{"compound": "Cd3S2Te", "space_group": "No. 186", "method": "SevenNet-0 (machine-learned potential)", "isotropic shear modulus μ (Hill approximation) [GPa]": 11.49, "Young's modulus E in the Hill approximation [GPa]": 31.57, "elastic stiffness coefficient c11 [GPa]": 55.82, "elastic stiffness coefficient c12 [GPa]": 34.44, "elastic stiffness coefficient c13 [GPa]": 31.82, "elastic stiffness coefficient c33 [GPa]": 67.04}
{"compound": "Ba2AlSnP", "space_group": "No. 11", "method": "SevenNet-0 (machine-learned potential)", "isotropic shear modulus μ (Hill approximation) [GPa]": 12.39, "Young's modulus E in the Hill approximation [GPa]": 32.33, "ν (Hill average)": 0.305, "polycrystalline longitudinal sound velocity [km/s]": 3.252, "isotropic aggregate VS [km/s]": 1.723, "Debye temperature derived from elastic moduli [K]": 173.8}
{"compound": "InHSe", "space_group": "P-1", "method": "rev-vdW-DF2", "isotropic shear modulus μ (Hill approximation) [GPa]": 7.91, "Young's modulus E in the Hill approximation [GPa]": 19.24, "ν (Hill average)": 0.216}
{"compound": "RuCoPt2Al6", "space_group": "No. 156", "method": "SevenNet-0 (machine-learned potential)", "isotropic shear modulus μ (Hill approximation) [GPa]": 36.84, "Young's modulus E in the Hill approximation [GPa]": 101.6, "elastic stiffness coefficient c11 [GPa]": 194.4, "elastic stiffness coefficient c12 [GPa]": 125.9, "elastic stiffness coefficient c13 [GPa]": 100.8, "elastic stiffness coefficient c33 [GPa]": 220.0}
{"compound": "CrPt4RhP", "space_group": "No. 123", "method": "PET-OMat-S (machine-learned potential)", "isotropic shear modulus μ (Hill approximation) [GPa]": 74.53, "Young's modulus E in the Hill approximation [GPa]": 198.0, "elastic stiffness coefficient c11 [GPa]": 278.9, "elastic stiffness coefficient c12 [GPa]": 182.0, "elastic stiffness coefficient c13 [GPa]": 134.3, "elastic stiffness coefficient c33 [GPa]": 278.3}
{"compound": "PbBiPO6", "space_group": "No. 149", "system": "on the lattice of BaBiPO6", "method": "SevenNet-0 (machine-learned potential)", "isotropic shear modulus μ (Hill approximation) [GPa]": 25.61, "Young's modulus E in the Hill approximation [GPa]": 68.31, "elastic stiffness coefficient c11 [GPa]": 152.7, "elastic stiffness coefficient c12 [GPa]": 90.34, "elastic stiffness coefficient c13 [GPa]": 25.58, "elastic stiffness coefficient c33 [GPa]": 85.08}
{"compound": "IrAuCd2In2", "space_group": "P4/mmm", "method": "MACE-MPA-0 (machine-learned potential)", "isotropic shear modulus μ (Hill approximation) [GPa]": 14.37, "Young's modulus E in the Hill approximation [GPa]": 40.09, "elastic stiffness coefficient c11 [GPa]": 87.37, "elastic stiffness coefficient c12 [GPa]": 54.62, "elastic stiffness coefficient c13 [GPa]": 54.00, "elastic stiffness coefficient c33 [GPa]": 75.92}
{"compound": "Ni2RhAl3", "space_group": "No. 156", "method": "MACE-MPA-0 (machine-learned potential)", "isotropic shear modulus μ (Hill approximation) [GPa]": 54.91, "Young's modulus E in the Hill approximation [GPa]": 145.3, "elastic stiffness coefficient c11 [GPa]": 189.3, "elastic stiffness coefficient c12 [GPa]": 99.11, "elastic stiffness coefficient c13 [GPa]": 92.48, "elastic stiffness coefficient c33 [GPa]": 307.6}
{"compound": "La2CoN3", "space_group": "No. 71", "method": "MACE-MPA-0 (machine-learned potential)", "remark": "doubtful: the cell is unstable against strain in DFT", "isotropic shear modulus μ (Hill approximation) [GPa]": 61.08, "Young's modulus E in the Hill approximation [GPa]": 160.4, "ν (Hill average)": 0.314, "polycrystalline longitudinal sound velocity [km/s]": 5.601, "isotropic aggregate VS [km/s]": 2.919, "Debye temperature derived from elastic moduli [K]": 397.6}
{"compound": "NiLi8", "space_group": "No. 139", "method": "MACE-MPA-0 (machine-learned potential)", "isotropic shear modulus μ (Hill approximation) [GPa]": 9.03, "Young's modulus E in the Hill approximation [GPa]": 24.00, "elastic stiffness coefficient c11 [GPa]": 41.77, "elastic stiffness coefficient c12 [GPa]": 7.98, "elastic stiffness coefficient c13 [GPa]": 20.58, "elastic stiffness coefficient c33 [GPa]": 28.22}
{"compound": "PtRuGeSi", "space_group": "No. 6", "method": "SevenNet-0 (machine-learned potential)", "remark": "doubtful: it relaxed to a cell whose proportions differ from the given one's by over 8%", "isotropic shear modulus μ (Hill approximation) [GPa]": 27.86, "Young's modulus E in the Hill approximation [GPa]": 77.60, "ν (Hill average)": 0.393, "polycrystalline longitudinal sound velocity [km/s]": 3.849, "isotropic aggregate VS [km/s]": 1.617, "Debye temperature derived from elastic moduli [K]": 218.6}
{"compound": "MgCdS2", "space_group": "No. 123", "system": "on the lattice of MgCdSe2", "method": "MACE-MPA-0 (machine-learned potential)", "isotropic shear modulus μ (Hill approximation) [GPa]": 21.09, "Young's modulus E in the Hill approximation [GPa]": 52.86, "elastic stiffness coefficient c11 [GPa]": 74.38, "elastic stiffness coefficient c12 [GPa]": 5.00, "elastic stiffness coefficient c13 [GPa]": 28.54, "elastic stiffness coefficient c33 [GPa]": 48.21}
{"compound": "Cs5AgO2Te", "space_group": "No. 123", "method": "MACE-MPA-0 (machine-learned potential)", "isotropic shear modulus μ (Hill approximation) [GPa]": 7.80, "Young's modulus E in the Hill approximation [GPa]": 20.52, "elastic stiffness coefficient c11 [GPa]": 30.79, "elastic stiffness coefficient c12 [GPa]": 11.64, "elastic stiffness coefficient c13 [GPa]": 11.38, "elastic stiffness coefficient c33 [GPa]": 37.23}
{"compound": "Ga2AsTe", "space_group": "No. 194", "method": "MACE-MPA-0 (machine-learned potential)", "isotropic shear modulus μ (Hill approximation) [GPa]": 19.56, "Young's modulus E in the Hill approximation [GPa]": 52.77, "elastic stiffness coefficient c11 [GPa]": 88.12, "elastic stiffness coefficient c12 [GPa]": 47.37, "elastic stiffness coefficient c13 [GPa]": 40.89, "elastic stiffness coefficient c33 [GPa]": 88.67}
{"compound": "HfTaV2C4", "space_group": "No. 12", "method": "PET-MAD-S 1.6 (machine-learned potential)", "isotropic shear modulus μ (Hill approximation) [GPa]": 162.1, "Young's modulus E in the Hill approximation [GPa]": 396.8, "ν (Hill average)": 0.224, "polycrystalline longitudinal sound velocity [km/s]": 6.662, "isotropic aggregate VS [km/s]": 3.973, "Debye temperature derived from elastic moduli [K]": 601.8}
{"compound": "V5Pb", "space_group": "No. 65", "method": "PET-MAD-S 1.6 (machine-learned potential)", "isotropic shear modulus μ (Hill approximation) [GPa]": 63.74, "Young's modulus E in the Hill approximation [GPa]": 168.6, "ν (Hill average)": 0.323, "polycrystalline longitudinal sound velocity [km/s]": 5.338, "isotropic aggregate VS [km/s]": 2.729, "Debye temperature derived from elastic moduli [K]": 369.6}